Relaxed structures from a DFT study of the etch step (*Si)2(*SiI)SiI + NH3(g) → (*Si)2(*SiI)Si(NH2) + HI(g) (NH3 replacing I) on Si(100)-(2×1), with one I on each dimer atom

They can include metastable forms, forms that only their symmetry keeps from distorting, and reference structures, such as a clean host or a free molecule. Many lattices were held, and may come from another functional. Learned potentials proposed many of the starting structures, and made any amorphous part.

A slab (19 H, 8 I, 1 N and 56 Si atoms), relaxed in r2SCAN+rVV10 with the first 32 atoms held:
84
Lattice="10.8715 0 0 0 10.8715 0 0 0 27.5" pbc="T T F"
H 0.806 0.806 6.005
H 6.239 0.804 6
H 1.912 1.912 6.005
H 7.35 1.914 6
H 3.524 3.524 6.005
H 8.957 3.522 6
H 4.63 4.63 6.005
H 10.068 4.632 6
H 0.804 6.239 6
H 6.242 6.242 6.005
H 7.348 7.348 6.005
H 1.914 7.35 6
H 3.522 8.957 6
H 8.959 8.959 6.005
H 4.632 10.068 6
H 10.066 10.066 6.005
Si 0 0 6.928
Si 5.436 0 6.928
Si 2.718 2.718 6.928
Si 8.154 2.718 6.928
Si 0 5.436 6.928
Si 5.436 5.436 6.928
Si 2.718 8.154 6.928
Si 8.154 8.154 6.928
Si 4.077 1.359 8.287
Si 9.513 1.359 8.287
Si 1.359 4.077 8.287
Si 6.795 4.077 8.287
Si 4.077 6.795 8.287
Si 9.513 6.795 8.287
Si 1.359 9.513 8.287
Si 6.795 9.513 8.287
Si 5.464 2.689 9.618
Si 10.845 2.739 9.641
Si 8.18 5.417 9.643
Si 0.02 8.134 9.636
Si 5.415 8.18 9.641
Si 2.736 10.846 9.644
Si 8.135 0.019 9.657
Si 2.688 5.466 9.65
Si 1.337 1.341 10.916
Si 4.09 4.063 10.881
Si 6.814 6.817 10.915
Si 9.524 9.5 10.934
Si 6.783 1.371 11.074
Si 9.513 4.077 11.082
Si 1.34 6.816 11.089
Si 4.077 9.512 11.082
Si 2.733 2.691 12.178
Si 5.463 5.42 12.176
Si 8.175 8.156 12.277
Si 10.869 10.85 12.276
Si 5.424 0.014 12.473
Si 8.14 2.73 12.473
Si 10.866 5.437 12.49
Si 2.718 8.16 12.492
Si 1.506 4.01 13.642
Si 4.147 6.648 13.64
Si 9.54 1.285 13.717
Si 3.985 1.435 13.704
Si 6.719 4.17 13.702
Si 6.87 9.486 13.718
Si 9.427 6.847 13.807
Si 1.307 9.6 13.807
Si 0.46 2.294 14.806
Si 4.898 3.257 14.83
H 1.396 6.762 14.782
Si 5.862 7.694 14.805
Si 2.165 0.606 14.992
Si 7.549 5.988 14.992
Si 10.349 8.677 15
Si 8.647 10.38 15.006
Si 3.165 4.991 15.082
N 1.841 6.32 15.592
H 1.101 5.91 16.17
H 2.256 7.062 16.165
I 5.96 2.185 16.749
I 10.46 3.321 16.866
I 4.829 8.565 16.863
I 2.391 0.488 17.44
I 7.658 5.754 17.441
I 10.867 8.147 17.389
I 8.337 10.691 17.433
I 3.354 4.803 17.699

A slab (19 H, 8 I, 1 N and 56 Si atoms), relaxed in r2SCAN+rVV10 with the first 32 atoms held:
84
Lattice="10.8715 0 0 0 10.8715 0 0 0 27.5" pbc="T T F"
H 0.806 0.806 6.005
H 6.239 0.804 6
H 1.912 1.912 6.005
H 7.35 1.914 6
H 3.524 3.524 6.005
H 8.957 3.522 6
H 4.63 4.63 6.005
H 10.068 4.632 6
H 0.804 6.239 6
H 6.242 6.242 6.005
H 7.348 7.348 6.005
H 1.914 7.35 6
H 3.522 8.957 6
H 8.959 8.959 6.005
H 4.632 10.068 6
H 10.066 10.066 6.005
Si 0 0 6.928
Si 5.436 0 6.928
Si 2.718 2.718 6.928
Si 8.154 2.718 6.928
Si 0 5.436 6.928
Si 5.436 5.436 6.928
Si 2.718 8.154 6.928
Si 8.154 8.154 6.928
Si 4.077 1.359 8.287
Si 9.513 1.359 8.287
Si 1.359 4.077 8.287
Si 6.795 4.077 8.287
Si 4.077 6.795 8.287
Si 9.513 6.795 8.287
Si 1.359 9.513 8.287
Si 6.795 9.513 8.287
Si 8.131 0.024 9.647
Si 5.463 2.69 9.635
Si 10.85 2.74 9.64
Si 8.174 5.413 9.642
Si 2.697 5.457 9.644
Si 0.015 8.138 9.64
Si 5.414 8.176 9.64
Si 2.741 10.849 9.642
Si 1.358 1.358 10.916
Si 4.087 4.067 10.909
Si 6.794 6.796 10.917
Si 9.51 9.516 10.929
Si 6.793 1.364 11.084
Si 9.506 4.068 11.075
Si 1.353 6.802 11.066
Si 4.084 9.517 11.076
Si 0.002 0.007 12.246
Si 2.736 2.704 12.226
Si 5.443 5.421 12.229
Si 8.145 8.156 12.243
Si 5.442 0.003 12.485
Si 8.151 2.716 12.493
Si 10.855 5.445 12.451
Si 2.709 8.167 12.458
Si 9.567 1.276 13.744
Si 4.004 1.414 13.741
Si 1.417 4.01 13.664
Si 6.743 4.163 13.746
Si 4.152 6.746 13.676
Si 9.439 6.865 13.712
Si 6.87 9.454 13.737
Si 1.289 9.583 13.72
Si 3.238 4.915 14.829
Si 0.506 2.23 14.892
Si 4.935 3.23 14.92
Si 5.906 7.667 14.92
Si 10.412 8.61 14.936
Si 2.199 0.51 14.96
Si 7.637 5.991 14.954
Si 8.697 10.312 14.961
N 2.749 5.241 16.586
H 2.073 6.024 16.675
H 2.278 4.436 17.023
I 0.479 7.881 17.135
I 10.852 2.994 17.171
H 3.512 5.508 17.228
I 4.944 7.921 17.172
I 2.657 0.15 17.327
I 5.376 2.936 17.317
I 8.129 5.712 17.33
I 8.123 10.733 17.306
I 2.49 6.732 19.626

A slab (19 H, 8 I, 1 N and 56 Si atoms), relaxed in r2SCAN+rVV10 with the first 32 atoms held:
84
Lattice="10.8715 0 0 0 10.8715 0 0 0 27.5" pbc="T T F"
H 0.806 0.806 6.005
H 6.239 0.804 6
H 1.912 1.912 6.005
H 7.35 1.914 6
H 3.524 3.524 6.005
H 8.957 3.522 6
H 4.63 4.63 6.005
H 10.068 4.632 6
H 0.804 6.239 6
H 6.242 6.242 6.005
H 7.348 7.348 6.005
H 1.914 7.35 6
H 3.522 8.957 6
H 8.959 8.959 6.005
H 4.632 10.068 6
H 10.066 10.066 6.005
Si 0 0 6.928
Si 5.436 0 6.928
Si 2.718 2.718 6.928
Si 8.154 2.718 6.928
Si 0 5.436 6.928
Si 5.436 5.436 6.928
Si 2.718 8.154 6.928
Si 8.154 8.154 6.928
Si 4.077 1.359 8.287
Si 9.513 1.359 8.287
Si 1.359 4.077 8.287
Si 6.795 4.077 8.287
Si 4.077 6.795 8.287
Si 9.513 6.795 8.287
Si 1.359 9.513 8.287
Si 6.795 9.513 8.287
Si 8.131 0.021 9.644
Si 5.465 2.689 9.64
Si 10.848 2.741 9.641
Si 8.175 5.413 9.641
Si 2.697 5.456 9.64
Si 0.016 8.137 9.643
Si 5.413 8.176 9.641
Si 2.74 10.853 9.642
Si 1.357 1.361 10.918
Si 4.082 4.069 10.908
Si 6.795 6.796 10.916
Si 9.506 9.515 10.93
Si 6.798 1.355 11.084
Si 9.505 4.071 11.077
Si 1.357 6.796 11.067
Si 4.085 9.522 11.075
Si 10.867 0.011 12.242
Si 2.73 2.714 12.231
Si 5.445 5.421 12.225
Si 8.142 8.154 12.249
Si 5.444 0 12.493
Si 8.156 2.707 12.488
Si 10.861 5.441 12.457
Si 2.712 8.169 12.45
Si 9.582 1.287 13.748
Si 4.002 1.418 13.736
Si 1.402 3.996 13.685
Si 6.733 4.142 13.73
Si 4.152 6.744 13.673
Si 9.449 6.869 13.712
Si 1.287 9.582 13.703
Si 6.872 9.45 13.758
Si 3.23 4.927 14.824
Si 2.19 0.498 14.932
Si 0.512 2.226 14.943
Si 4.914 3.231 14.928
Si 7.665 5.929 14.937
Si 5.944 7.625 14.918
Si 10.409 8.622 14.939
Si 8.706 10.336 14.96
N 2.886 5.447 16.567
H 2.114 6.137 16.632
H 3.695 5.909 17.008
I 0.344 3.114 17.234
H 2.596 4.701 17.22
I 0.237 7.694 17.151
I 8.249 0.077 17.288
I 5.159 2.837 17.339
I 8.106 5.34 17.258
I 5.289 8.037 17.257
I 2.578 10.79 17.267
I 1.406 5.644 19.63

A slab (19 H, 8 I, 1 N and 56 Si atoms), relaxed in r2SCAN+rVV10 with the first 32 atoms held:
84
Lattice="10.8715 0 0 0 10.8715 0 0 0 27.5" pbc="T T F"
H 0.806 0.806 6.005
H 6.239 0.804 6
H 1.912 1.912 6.005
H 7.35 1.914 6
H 3.524 3.524 6.005
H 8.957 3.522 6
H 4.63 4.63 6.005
H 10.068 4.632 6
H 0.804 6.239 6
H 6.242 6.242 6.005
H 7.348 7.348 6.005
H 1.914 7.35 6
H 3.522 8.957 6
H 8.959 8.959 6.005
H 4.632 10.068 6
H 10.066 10.066 6.005
Si 0 0 6.928
Si 5.436 0 6.928
Si 2.718 2.718 6.928
Si 8.154 2.718 6.928
Si 0 5.436 6.928
Si 5.436 5.436 6.928
Si 2.718 8.154 6.928
Si 8.154 8.154 6.928
Si 4.077 1.359 8.287
Si 9.513 1.359 8.287
Si 1.359 4.077 8.287
Si 6.795 4.077 8.287
Si 4.077 6.795 8.287
Si 9.513 6.795 8.287
Si 1.359 9.513 8.287
Si 6.795 9.513 8.287
Si 8.132 0.021 9.633
Si 5.466 2.688 9.648
Si 10.847 2.741 9.645
Si 8.173 5.414 9.64
Si 2.695 5.458 9.627
Si 5.414 8.178 9.646
Si 2.739 10.852 9.639
Si 0.019 8.135 9.653
Si 1.36 1.358 10.919
Si 4.073 4.081 10.898
Si 6.796 6.793 10.92
Si 9.5 9.524 10.927
Si 6.812 1.343 11.085
Si 9.499 4.073 11.078
Si 1.37 6.785 11.07
Si 4.08 9.526 11.077
Si 10.862 0.013 12.247
Si 2.727 2.724 12.22
Si 5.431 5.425 12.222
Si 8.14 8.163 12.248
Si 8.158 2.703 12.494
Si 0.004 5.422 12.457
Si 2.733 8.149 12.457
Si 5.45 10.868 12.492
Si 4.04 1.464 13.703
Si 1.424 3.992 13.703
Si 6.691 4.113 13.706
Si 4.162 6.728 13.703
Si 9.469 6.87 13.686
Si 1.286 9.557 13.685
Si 9.602 1.303 13.775
Si 6.85 9.425 13.775
Si 2.276 0.455 14.841
Si 7.701 5.879 14.843
Si 3.14 5.012 14.923
Si 10.369 8.659 14.942
Si 8.655 10.37 14.938
Si 0.59 2.173 14.973
Si 4.851 3.302 14.968
Si 5.981 7.563 14.972
N 2.576 5.575 16.467
H 1.607 5.374 16.693
H 2.78 6.543 16.695
I 8.538 4.985 16.958
I 3.18 10.487 16.951
I 7.974 0.168 17.191
I 0.012 8.149 17.29
I 0.531 2.592 17.405
I 5.133 3.016 17.388
I 5.553 7.612 17.403
H 2.934 5.217 18.35
I 2.722 5.435 19.977

A slab (19 H, 8 I, 1 N and 56 Si atoms), relaxed in r2SCAN+rVV10 with the first 32 atoms held:
84
Lattice="10.8715 0 0 0 10.8715 0 0 0 27.5" pbc="T T F"
H 0.806 0.806 6.005
H 6.239 0.804 6
H 1.912 1.912 6.005
H 7.35 1.914 6
H 3.524 3.524 6.005
H 8.957 3.522 6
H 4.63 4.63 6.005
H 10.068 4.632 6
H 0.804 6.239 6
H 6.242 6.242 6.005
H 7.348 7.348 6.005
H 1.914 7.35 6
H 3.522 8.957 6
H 8.959 8.959 6.005
H 4.632 10.068 6
H 10.066 10.066 6.005
Si 0 0 6.928
Si 5.436 0 6.928
Si 2.718 2.718 6.928
Si 8.154 2.718 6.928
Si 0 5.436 6.928
Si 5.436 5.436 6.928
Si 2.718 8.154 6.928
Si 8.154 8.154 6.928
Si 4.077 1.359 8.287
Si 9.513 1.359 8.287
Si 1.359 4.077 8.287
Si 6.795 4.077 8.287
Si 4.077 6.795 8.287
Si 9.513 6.795 8.287
Si 1.359 9.513 8.287
Si 6.795 9.513 8.287
Si 8.129 0.023 9.626
Si 10.856 2.734 9.644
Si 2.706 5.446 9.633
Si 8.181 5.412 9.638
Si 0.028 8.123 9.647
Si 5.409 8.174 9.64
Si 2.732 10.863 9.644
Si 5.449 2.707 9.66
Si 1.388 1.394 10.94
Si 6.784 6.779 10.91
Si 9.503 9.517 10.9
Si 4.038 4.064 10.95
Si 6.812 1.356 11.069
Si 9.524 4.081 11.072
Si 1.375 6.767 11.07
Si 4.068 9.516 11.067
Si 0.003 0.006 12.195
Si 5.424 5.428 12.242
Si 8.111 8.18 12.211
Si 2.613 2.828 12.333
Si 5.427 0.014 12.449
Si 8.181 2.714 12.468
Si 0.011 5.429 12.479
Si 2.729 8.127 12.462
Si 4.004 1.462 13.641
Si 9.636 1.306 13.711
Si 6.715 4.101 13.703
Si 9.421 6.894 13.656
Si 1.265 9.543 13.651
Si 6.831 9.458 13.708
Si 4.178 6.751 13.752
Si 1.284 4.146 14.063
Si 2.295 0.396 14.809
Si 8.626 10.425 14.849
Si 7.642 5.901 14.853
Si 10.3 8.708 14.899
Si 0.615 2.072 15.008
Si 4.916 3.189 14.953
Si 3.307 4.956 14.962
Si 6.004 7.65 14.976
H 10.151 4.914 15.571
N 0.286 5.092 15.576
H 0.41 6.105 15.618
H 0.609 4.745 16.484
I 3.06 10.18 16.861
I 8.029 0.436 17.043
I 8.113 4.937 17.094
I 5.016 2.604 17.338
I 2.996 5.792 17.288
I 10.558 8.222 17.309
I 6.029 8.087 17.4
I 0.461 2.289 17.494

A slab (19 H, 8 I, 1 N and 56 Si atoms), relaxed in r2SCAN+rVV10 with the first 32 atoms held:
84
Lattice="10.8715 0 0 0 10.8715 0 0 0 27.5" pbc="T T F"
H 0.806 0.806 6.005
H 6.239 0.804 6
H 1.912 1.912 6.005
H 7.35 1.914 6
H 3.524 3.524 6.005
H 8.957 3.522 6
H 4.63 4.63 6.005
H 10.068 4.632 6
H 0.804 6.239 6
H 6.242 6.242 6.005
H 7.348 7.348 6.005
H 1.914 7.35 6
H 3.522 8.957 6
H 8.959 8.959 6.005
H 4.632 10.068 6
H 10.066 10.066 6.005
Si 0 0 6.928
Si 5.436 0 6.928
Si 2.718 2.718 6.928
Si 8.154 2.718 6.928
Si 0 5.436 6.928
Si 5.436 5.436 6.928
Si 2.718 8.154 6.928
Si 8.154 8.154 6.928
Si 4.077 1.359 8.287
Si 9.513 1.359 8.287
Si 1.359 4.077 8.287
Si 6.795 4.077 8.287
Si 4.077 6.795 8.287
Si 9.513 6.795 8.287
Si 1.359 9.513 8.287
Si 6.795 9.513 8.287
Si 8.129 0.022 9.633
Si 5.455 2.708 9.645
Si 8.174 5.417 9.635
Si 2.697 5.456 9.645
Si 0.032 8.124 9.642
Si 2.744 10.843 9.62
Si 10.845 2.747 9.653
Si 5.413 8.168 9.659
Si 1.378 1.346 10.89
Si 4.071 4.081 10.936
Si 6.788 6.763 10.937
Si 9.506 9.503 10.898
Si 6.805 1.373 11.064
Si 9.515 4.119 11.086
Si 1.363 6.783 11.089
Si 4.048 9.511 11.076
Si 2.713 2.7 12.229
Si 8.176 8.12 12.223
Si 0.011 10.863 12.187
Si 5.422 5.423 12.297
Si 5.419 0.016 12.427
Si 8.151 2.756 12.459
Si 0.024 5.441 12.523
Si 2.698 8.15 12.501
Si 9.653 1.368 13.619
Si 6.863 9.467 13.609
Si 4.02 1.421 13.713
Si 1.51 4.026 13.736
Si 1.223 9.558 13.721
Si 6.696 4.098 13.788
Si 4.156 6.769 13.773
Si 9.474 6.897 13.783
Si 8.602 10.515 14.726
Si 2.222 0.449 14.847
Si 0.581 2.204 14.931
Si 7.659 5.92 14.903
Si 6.027 7.709 14.913
Si 4.815 3.231 14.991
Si 10.227 8.796 15.008
Si 3.206 5.074 15.086
I 1.154 6.136 16.328
I 7.706 0.856 16.653
N 4.074 5.648 16.836
H 5.085 5.498 16.909
H 3.897 6.643 16.991
I 2.771 10.277 17
I 8.126 5.127 17.192
I 5.966 8.382 17.31
I 0.29 2.499 17.362
I 4.788 2.609 17.444
I 10.086 8.779 17.496
H 3.651 5.131 17.607

A slab (19 H, 8 I, 1 N and 56 Si atoms), relaxed in r2SCAN+rVV10 with the first 32 atoms held:
84
Lattice="10.8715 0 0 0 10.8715 0 0 0 27.5" pbc="T T F"
H 0.806 0.806 6.005
H 6.239 0.804 6
H 1.912 1.912 6.005
H 7.35 1.914 6
H 3.524 3.524 6.005
H 8.957 3.522 6
H 4.63 4.63 6.005
H 10.068 4.632 6
H 0.804 6.239 6
H 6.242 6.242 6.005
H 7.348 7.348 6.005
H 1.914 7.35 6
H 3.522 8.957 6
H 8.959 8.959 6.005
H 4.632 10.068 6
H 10.066 10.066 6.005
Si 0 0 6.928
Si 5.436 0 6.928
Si 2.718 2.718 6.928
Si 8.154 2.718 6.928
Si 0 5.436 6.928
Si 5.436 5.436 6.928
Si 2.718 8.154 6.928
Si 8.154 8.154 6.928
Si 4.077 1.359 8.287
Si 9.513 1.359 8.287
Si 1.359 4.077 8.287
Si 6.795 4.077 8.287
Si 4.077 6.795 8.287
Si 9.513 6.795 8.287
Si 1.359 9.513 8.287
Si 6.795 9.513 8.287
Si 5.457 2.696 9.631
Si 10.85 2.74 9.632
Si 0.022 8.131 9.632
Si 5.414 8.176 9.632
Si 8.13 0.024 9.651
Si 8.178 5.412 9.651
Si 2.695 5.459 9.652
Si 2.741 10.848 9.651
Si 1.351 1.367 10.914
Si 4.086 4.068 10.916
Si 6.787 6.803 10.914
Si 9.521 9.504 10.915
Si 6.782 1.372 11.078
Si 9.525 4.065 11.078
Si 1.347 6.808 11.079
Si 4.088 9.5 11.078
Si 0 0 12.232
Si 2.716 2.717 12.232
Si 5.437 5.437 12.232
Si 8.153 8.154 12.233
Si 5.435 0.001 12.476
Si 8.152 2.719 12.476
Si 0.002 5.435 12.476
Si 2.719 8.152 12.478
Si 9.553 1.263 13.715
Si 3.981 1.402 13.717
Si 1.463 4.04 13.716
Si 6.752 4.174 13.718
Si 4.116 6.691 13.717
Si 9.416 6.835 13.716
Si 6.889 9.471 13.717
Si 1.318 9.61 13.717
Si 0.448 2.275 14.844
Si 5.879 7.706 14.848
Si 10.42 8.605 14.847
Si 4.982 3.171 14.85
Si 2.146 0.574 14.985
Si 3.285 4.869 15.002
Si 7.582 6.008 14.985
Si 8.721 10.303 14.985
I 5.888 2.266 16.937
I 10.396 3.177 16.926
I 0.464 7.692 16.927
I 4.97 8.611 16.933
I 2.341 0.38 17.432
I 3.052 5.075 17.438
I 7.776 5.814 17.432
I 8.521 10.496 17.431
H 1.255 5.926 20.356
N 2.125 5.426 20.51
H 1.884 4.539 20.94
H 2.656 5.956 21.192

A slab (18 H, 7 I, 1 N and 56 Si atoms), relaxed in r2SCAN+rVV10 with the first 32 atoms held:
82
Lattice="10.8715 0 0 0 10.8715 0 0 0 27.5" pbc="T T F"
H 0.806 0.806 6.005
H 6.239 0.804 6
H 1.912 1.912 6.005
H 7.35 1.914 6
H 3.524 3.524 6.005
H 8.957 3.522 6
H 4.63 4.63 6.005
H 10.068 4.632 6
H 0.804 6.239 6
H 6.242 6.242 6.005
H 7.348 7.348 6.005
H 1.914 7.35 6
H 3.522 8.957 6
H 8.959 8.959 6.005
H 4.632 10.068 6
H 10.066 10.066 6.005
Si 0 0 6.928
Si 5.436 0 6.928
Si 2.718 2.718 6.928
Si 8.154 2.718 6.928
Si 0 5.436 6.928
Si 5.436 5.436 6.928
Si 2.718 8.154 6.928
Si 8.154 8.154 6.928
Si 4.077 1.359 8.287
Si 9.513 1.359 8.287
Si 1.359 4.077 8.287
Si 6.795 4.077 8.287
Si 4.077 6.795 8.287
Si 9.513 6.795 8.287
Si 1.359 9.513 8.287
Si 6.795 9.513 8.287
Si 8.132 0.022 9.632
Si 5.463 2.69 9.65
Si 10.849 2.74 9.645
Si 8.173 5.414 9.639
Si 2.695 5.458 9.628
Si 5.414 8.177 9.645
Si 2.74 10.852 9.639
Si 0.02 8.134 9.653
Si 1.364 1.359 10.921
Si 4.07 4.084 10.903
Si 6.795 6.79 10.92
Si 9.5 9.524 10.923
Si 6.811 1.343 11.083
Si 9.501 4.074 11.075
Si 1.37 6.783 11.073
Si 4.078 9.523 11.075
Si 10.866 0.009 12.242
Si 2.725 2.726 12.228
Si 5.428 5.428 12.228
Si 8.143 8.159 12.243
Si 8.162 2.704 12.488
Si 0.002 5.421 12.46
Si 2.731 8.151 12.461
Si 5.449 10.863 12.486
Si 4.045 1.458 13.701
Si 1.419 3.997 13.714
Si 6.694 4.108 13.701
Si 4.154 6.731 13.714
Si 9.47 6.872 13.689
Si 1.28 9.554 13.69
Si 9.602 1.3 13.763
Si 6.851 9.422 13.761
Si 2.278 0.453 14.834
Si 7.699 5.877 14.832
Si 3.131 5.018 14.929
Si 8.651 10.372 14.92
Si 0.588 2.167 14.967
Si 4.848 3.305 14.951
Si 5.984 7.565 14.966
Si 10.363 8.662 14.953
N 2.538 5.606 16.417
I 8.553 4.977 16.94
I 3.19 10.488 16.943
H 1.934 5.021 16.982
H 3.126 6.196 16.994
I 7.917 0.226 17.14
I 10.836 8.209 17.315
I 0.49 2.53 17.417
I 5.11 3.06 17.39
I 5.612 7.655 17.415

A slab (18 H, 7 I, 1 N and 56 Si atoms), relaxed in r2SCAN+rVV10 with the first 32 atoms held:
82
Lattice="10.8715 0 0 0 10.8715 0 0 0 27.5" pbc="T T F"
H 0.806 0.806 6.005
H 6.239 0.804 6
H 1.912 1.912 6.005
H 7.35 1.914 6
H 3.524 3.524 6.005
H 8.957 3.522 6
H 4.63 4.63 6.005
H 10.068 4.632 6
H 0.804 6.239 6
H 6.242 6.242 6.005
H 7.348 7.348 6.005
H 1.914 7.35 6
H 3.522 8.957 6
H 8.959 8.959 6.005
H 4.632 10.068 6
H 10.066 10.066 6.005
Si 0 0 6.928
Si 5.436 0 6.928
Si 2.718 2.718 6.928
Si 8.154 2.718 6.928
Si 0 5.436 6.928
Si 5.436 5.436 6.928
Si 2.718 8.154 6.928
Si 8.154 8.154 6.928
Si 4.077 1.359 8.287
Si 9.513 1.359 8.287
Si 1.359 4.077 8.287
Si 6.795 4.077 8.287
Si 4.077 6.795 8.287
Si 9.513 6.795 8.287
Si 1.359 9.513 8.287
Si 6.795 9.513 8.287
Si 8.133 0.02 9.633
Si 5.464 2.69 9.65
Si 10.848 2.74 9.646
Si 8.173 5.414 9.638
Si 2.695 5.458 9.628
Si 5.414 8.177 9.646
Si 2.74 10.852 9.638
Si 0.02 8.133 9.653
Si 1.362 1.358 10.92
Si 4.071 4.083 10.903
Si 6.796 6.791 10.92
Si 9.501 9.523 10.926
Si 6.812 1.342 11.083
Si 9.5 4.076 11.076
Si 1.371 6.784 11.073
Si 4.077 9.524 11.075
Si 10.867 0.008 12.245
Si 2.725 2.724 12.226
Si 5.43 5.428 12.227
Si 8.144 8.158 12.245
Si 8.161 2.704 12.488
Si 0.003 5.423 12.459
Si 2.733 8.15 12.461
Si 5.449 10.865 12.486
Si 4.044 1.459 13.701
Si 1.42 3.996 13.71
Si 6.694 4.109 13.703
Si 4.16 6.733 13.712
Si 9.472 6.872 13.692
Si 1.283 9.552 13.692
Si 9.602 1.301 13.764
Si 6.852 9.425 13.764
Si 2.279 0.451 14.838
Si 7.703 5.875 14.838
Si 3.132 5.023 14.922
Si 8.652 10.374 14.925
Si 0.589 2.166 14.965
Si 4.846 3.306 14.95
Si 5.99 7.565 14.965
Si 10.364 8.662 14.954
N 2.532 5.617 16.404
I 8.543 4.96 16.945
I 3.194 10.478 16.943
H 1.896 5.053 16.954
H 3.115 6.199 16.991
I 7.919 0.223 17.148
I 10.83 8.196 17.314
I 0.491 2.533 17.412
I 5.098 3.057 17.391
I 5.615 7.653 17.412

A slab (18 H, 7 I, 1 N and 56 Si atoms), relaxed in r2SCAN+rVV10 with the first 32 atoms held:
82
Lattice="10.8715 0 0 0 10.8715 0 0 0 27.5" pbc="T T F"
H 0.806 0.806 6.005
H 6.239 0.804 6
H 1.912 1.912 6.005
H 7.35 1.914 6
H 3.524 3.524 6.005
H 8.957 3.522 6
H 4.63 4.63 6.005
H 10.068 4.632 6
H 0.804 6.239 6
H 6.242 6.242 6.005
H 7.348 7.348 6.005
H 1.914 7.35 6
H 3.522 8.957 6
H 8.959 8.959 6.005
H 4.632 10.068 6
H 10.066 10.066 6.005
Si 0 0 6.928
Si 5.436 0 6.928
Si 2.718 2.718 6.928
Si 8.154 2.718 6.928
Si 0 5.436 6.928
Si 5.436 5.436 6.928
Si 2.718 8.154 6.928
Si 8.154 8.154 6.928
Si 4.077 1.359 8.287
Si 9.513 1.359 8.287
Si 1.359 4.077 8.287
Si 6.795 4.077 8.287
Si 4.077 6.795 8.287
Si 9.513 6.795 8.287
Si 1.359 9.513 8.287
Si 6.795 9.513 8.287
Si 8.132 0.021 9.633
Si 5.463 2.69 9.649
Si 10.848 2.74 9.646
Si 8.173 5.414 9.638
Si 2.695 5.458 9.629
Si 5.414 8.177 9.645
Si 2.739 10.852 9.638
Si 0.019 8.134 9.652
Si 1.363 1.359 10.92
Si 4.072 4.083 10.903
Si 6.795 6.791 10.92
Si 9.5 9.523 10.925
Si 6.81 1.344 11.082
Si 9.5 4.075 11.075
Si 1.368 6.785 11.071
Si 4.078 9.524 11.074
Si 10.866 0.009 12.243
Si 2.725 2.725 12.227
Si 5.43 5.428 12.229
Si 8.143 8.158 12.245
Si 8.16 2.706 12.488
Si 0.001 5.424 12.459
Si 2.73 8.152 12.458
Si 5.447 10.865 12.486
Si 4.044 1.459 13.703
Si 1.42 3.999 13.709
Si 6.695 4.109 13.707
Si 4.153 6.732 13.709
Si 9.469 6.872 13.693
Si 1.282 9.555 13.691
Si 9.601 1.302 13.761
Si 6.849 9.424 13.761
Si 2.275 0.456 14.838
Si 7.697 5.88 14.842
Si 3.13 5.021 14.926
Si 8.65 10.374 14.921
Si 0.585 2.171 14.962
Si 4.845 3.307 14.953
Si 5.98 7.567 14.963
Si 10.363 8.663 14.953
N 2.533 5.616 16.409
H 1.923 5.04 16.976
I 8.527 4.996 16.965
H 3.107 6.225 16.978
I 3.176 10.497 16.953
I 7.917 0.224 17.143
I 10.834 8.203 17.313
I 0.473 2.543 17.408
I 5.1 3.055 17.393
I 5.598 7.669 17.409
